{"formula": "MoReS4", "sg": "C2/m", "xc": "GAM", "density of states within about 0.4 eV of the Fermi level [states/eV per atom]": 0.454}